[r2SCAN+rVV10] SiOCH model surface of methylated a-SiO2 (2.8 Si-CH3/nm², 1.4 OH/nm²), butylphosphonic acid adsorbed, 1.45 nm² cell (remark: not checked against measurements; one patch of a glass that a learned potential made; the slab may have a lower form): non-dissociative adsorption energy (negative if bound) = -1.29 eV